Simulation summary

Within HSE, an O atom (bonded to 3 Ge at 1.84 to 2.00 Å; 5.1 Å from the defect's centre; 1.9 Å into the amorphous GeO2 from the interface) at an O vacancy (charge 0; 4.9 Å into the amorphous GeO2 from the interface) in a stack of GeO₂ on (001)-oriented Ge (remark: one small model of the interface; atoms move off their sites) is found to have an IAO atomic charge of oxygen in the electronic ground state of -0.79 e.
Within HSE, an O atom (bonded to 2 Al at 1.71 to 1.74 Å with an angle of 123°; 0.3 Å into the amorphous Al2O3 from the interface) in a stack of Al₂O₃/Ga-terminated GaSb(001) (remark: one small model of the interface) is found to have an IAO atomic charge of oxygen in the electronic ground state of -0.97 e.
Within HSE, an O atom (bonded to 1 Ga at 1.81 Å, 1 Al at 1.83 Å and 1 Mg at 1.94 Å; bonded to the added Mg; 0.3 Å into the amorphous Al2O3 from the interface) at a Ga dangling bond (backed by two As and one O) with Mg in place of the Ga (charge +2; 0.2 Å into the amorphous Al2O3 from the interface) in a stack of Al₂O₃/Ga-terminated GaAs(001) (remark: one small model of the interface; includes a wider rearrangement of the stack; atoms move off their sites; the defect has rebonded away from its first site) is found to have an IAO atomic charge of oxygen in the electronic ground state of -1.00 e.
Within HSE, an O atom (bonded to 4 Hf at 2.06 to 2.51 Å; 2.6 Å from the defect's centre; 4.3 Å into the amorphous HfO2 from the interface) at an O vacancy (charge -2; spin moment 2 μB; 5.1 Å into the amorphous HfO2 from the interface) in a stack of amorphous HfO₂/amorphous Al₂O₃ heterostructure (remark: one small model of the interface; includes a wider rearrangement of the stack) is found to have an IAO atomic charge of oxygen in the electronic ground state of -0.77 e.
Within HSE, an O atom (bonded to 3 Hf at 2.01 to 2.17 Å; 3.9 Å from the defect's centre; 3.0 Å into the amorphous HfO2 from the interface) at an O vacancy with added 2 F (charge 0; 0.3 Å into the amorphous HfO2 from the interface) in a stack of amorphous HfO2 on amorphous InGa3Zn2O8 (remark: one small model of the interface) is found to have an IAO atomic charge of oxygen in the electronic ground state of -0.77 e.
Within HSE, an O atom (bonded to 1 H at 0.98 Å and 2 Hf at 2.22 to 2.32 Å; bonded to the added H; 5.7 Å into the amorphous HfO2 from the interface) at interstitial H (charge +1; 5.6 Å into the amorphous HfO2 from the interface) in a stack of amorphous HfO2 on amorphous In3GaZn2O8 (remark: one small model of the interface) is found to have an IAO atomic charge of oxygen in the electronic ground state of -0.79 e.
An O atom (bonded to 2 Hf at 1.94 to 1.96 Å with an angle of 136°; 2.5 Å from the defect's centre; 7.0 Å into the amorphous HfO2 from the other interface) at an O vacancy (charge +2; 6.6 Å into the amorphous HfO2 from the interface) in a stack of HfO₂ on (001)-oriented Si was studied in HSE (remark: one small model of the interface), where its IAO atomic charge of oxygen in the electronic ground state equals -0.73 e.
Within HSE, an added O atom (bonded to 1 H at 0.96 Å and 1 Si at 1.61 Å with an angle of 123°; 5.0 Å into the amorphous SiO2 from the interface) at a Si dangling bond (backed by three O) with added OH (charge 0; 5.4 Å into the amorphous SiO2 from the interface) in a stack of nitrided SiO₂ on (001) silicon (remark: one small model of the interface) is found to have an IAO atomic charge of oxygen in the electronic ground state of -0.86 e.
Within HSE, an O atom (bonded to 2 Si at 1.64 Å with an angle of 123°; 5.3 Å from the defect's centre; 3.8 Å into the amorphous SiO2 from the interface) at interstitial H (charge +1; at the interface) in a stack of SiO₂ (nitrided) on SiC (4H polytype, (11-20) plane) (remark: one small model of the interface) is found to have an IAO atomic charge of oxygen in the electronic ground state of -0.91 e.
An O atom (bonded to 4 Zr at 2.08 to 2.36 Å; 2.3 Å from the defect's centre; 5.9 Å into the amorphous ZrO2 from the interface) at an O vacancy (charge 0; 5.6 Å into the amorphous ZrO2 from the interface) in a stack of amorphous ZrO₂/amorphous Al₂O₃ heterostructure was studied in HSE (remark: one small model of the interface), where its IAO atomic charge of oxygen in the electronic ground state equals -0.76 e.
Within HSE, an O atom (bonded to 2 Si at 1.65 to 1.66 Å with an angle of 142°; 2.1 Å from the defect's centre; 0.1 Å into the Si0.5Ge0.5 from the Si0.5Ge0.5/SiO2 interface at the channel's upper face) at a Si dangling bond (backed by one Ge, one O and one Si) with added F (charge 0; 0.2 Å into the Si0.5Ge0.5 from the Si0.5Ge0.5/SiO2 interface at the channel's upper face) in a stack of HfO₂/SiO₂ dielectric stack on the (001) surface of Si₀.₅Ge₀.₅ constrained in plane to the Si lattice constant (remark: one small model of the interface; the alloy is an ordered stand-in) is found to have an IAO atomic charge of oxygen in the electronic ground state of -0.89 e.
An O atom (bonded to 2 Hf at 1.92 to 2.39 Å and 1 Y at 2.23 Å; bonded to the added Y; 0.8 Å into the monoclinic HfO2 from the interface) at Y on Hf's site (charge -1; 0.9 Å into the monoclinic HfO2 from the interface) in a stack of monoclinic HfO₂(001) film on an amorphous SiO₂ substrate was studied in HSE (remark: one small model of the interface), where its IAO atomic charge of oxygen in the electronic ground state equals -0.77 e.
An O atom (bonded to 2 Si at 1.61 Å with an angle of 135°; 3.5 Å from the defect's centre; 2.2 Å into the amorphous SiO2 from the interface) at a Ge dangling bond (backed by two Ge and one Si) with added F (charge 0; 0.2 Å into the amorphous SiO2 from the interface) in a stack of SiO₂ on fully relaxed (001) Si₀.₂₅Ge₀.₇₅ was studied in HSE (remark: one small model of the interface; the alloy is an ordered stand-in), where its IAO atomic charge of oxygen in the electronic ground state equals -0.91 e.
An O atom (bonded to 2 Si at 1.56 to 1.71 Å with an angle of 134°; 1.8 Å from the defect's centre; 5.9 Å into the amorphous SiO2 from the other interface) at an O vacancy (charge +2; 5.8 Å into the amorphous SiO2 from the interface) in a stack of orthorhombic Hf₀.₅Zr₀.₅O₂(100)/amorphous SiO₂ stack was studied in HSE (remark: one small model of the interface; the alloy is an ordered stand-in), where its IAO atomic charge of oxygen in the electronic ground state equals -0.87 e.
Within HSE, an O atom (bonded to 1 H at 0.99 Å and 2 In at 2.08 to 2.14 Å; bonded to the added H; 1.0 Å into the amorphous InGaZnO4 from the interface) at a Ga vacancy with added 2 H (charge -1; 2.4 Å into the amorphous InGaZnO4 from the interface) in a stack of amorphous SiO₂/amorphous InGaZnO₄ heterostructure (remark: one small model of the interface; includes a wider rearrangement of the stack; atoms move off their sites) is found to have an IAO atomic charge of oxygen in the electronic ground state of -0.80 e.
An O atom (bonded to 2 Si at 1.62 Å with an angle of 128°; 2.5 Å from the defect's centre; 3.6 Å into the amorphous SiO2 from the interface) at interstitial H (charge 0; spin moment 1 μB; 1.8 Å into the amorphous SiO2 from the interface) in a stack of SiO₂/Si₀.₅Ge₀.₅(001) strained to Si was studied in HSE (remark: one small model of the interface; the alloy is an ordered stand-in), where its IAO atomic charge of oxygen in the electronic ground state equals -0.92 e.
Within HSE, an O atom (bonded to 3 Al at 1.75 to 1.82 Å; 2.6 Å from the defect's centre; 3.3 Å into the amorphous Al2O3 from the interface at the N face (000-1) of GaN) at interstitial H (charge -1; 3.2 Å into the amorphous Al2O3 from the interface at the N face (000-1) of GaN) in a stack of Al₂O₃ film on the GaN(0001) substrate (remark: one small model of the interface; the glass has partly ordered; includes a wider rearrangement of the stack) is found to have an IAO atomic charge of oxygen in the electronic ground state of -0.91 e.